nitratine (NaNO<sub>3</sub>) (R-3c) / GLLB-SC / electron effective mass m* 3.42 mₑ
YTaO<sub>4</sub> (I-4m2), fixed ScTaO<sub>4</sub> cell / vdW-DF2 (remark: doubtful) / electron effective mass m* 0.46 mₑ
Si<sub>6</sub>Ge<sub>5</sub>Sn (Cm) / GLLB-SC / electron effective mass m* 0.08 mₑ
PbCdI₄ (P3m1) / r2SCAN+rVV10 / electron effective mass m* 0.52 mₑ
6H-SiC / PBE / electron effective mass m* 0.50 mₑ [experiment: electron mass 0.61 m_e (6H)]
SnSi<sub>7</sub>C<sub>8</sub> (Cm), shear strain of +1.5% between the [001] and [010] directions / LAK / electron effective mass m* 0.37 mₑ
Cs<sub>4</sub>CdNi<sub>3</sub>F<sub>12</sub> (R-3m), under biaxial strain of +1.2% in the (0001) plane / r2SCAN (remark: doubtful) / electron effective mass m* 6.80 mₑ
Mg<sub>2</sub>HfTiO<sub>6</sub> (P4/mmm) / r2SCAN / electron effective mass m* 0.33 mₑ
Mg<sub>2</sub>GeSiO<sub>6</sub> (Cc) / AM05 / electron effective mass m* 0.42 mₑ
zinc-blende AlP / PBEsol / electron effective mass m* 0.32 mₑ
As<sub>5</sub>P<sub>3</sub>O<sub>12</sub> (P1) / PBE+D3(BJ) / electron effective mass m* 1.13 mₑ
Cs₂NaAlCl₆ (Fm-3m, No. 225), -3% (001) biaxial strain / PBE+D3(BJ) / electron effective mass m* 0.44 mₑ
MgSiN2 (P3m1) / mBJ / electron effective mass m* 0.33 mₑ
Ga<sub>4</sub>B<sub>3</sub>P<sub>7</sub> (Cm), uniaxial [001] strain of -1.5% / GLLB-SC / electron effective mass m* 0.35 mₑ
BaCaHf<sub>2</sub>O<sub>6</sub> (Amm2) / TPSS / electron effective mass m* 0.68 mₑ
In2GaAl3N6 (P3m1), at 5 GPa / PBEsol+D3(BJ) / electron effective mass m* 0.18 mₑ
HgZn<sub>3</sub>S<sub>4</sub> (P3m1), shear strain of +2.25% between the [1-100] and [11-20] directions / r2SCAN / electron effective mass m* 0.17 mₑ
ScGa<sub>2</sub>Al<sub>2</sub>N<sub>5</sub> (R3m) / PBEsol / electron effective mass m* 0.24 mₑ
PbF<sub>2</sub> (Fm-3m) / PBEsol / electron effective mass m* 0.68 mₑ
MgCdZn<sub>2</sub>O<sub>4</sub> (Amm2), uniaxial [010] strain of -0.8% / r2SCAN / electron effective mass m* 0.23 mₑ
cubic K<sub>2</sub>SiF<sub>6</sub>, uniaxial [001] strain of -1.6% / PBE / electron effective mass m* 0.57 mₑ
KScHf<sub>2</sub>O<sub>6</sub> (Amm2), at p = 2.5 GPa / GLLB-SC / electron effective mass m* 2.26 mₑ
GaBN<sub>2</sub> (Pmm2) / r2SCAN+D3(BJ) / electron effective mass m* 0.47 mₑ
Hf<sub>2</sub>ZrTiO<sub>8</sub> (Amm2) / PBE (remark: doubtful) / electron effective mass m* 1.34 mₑ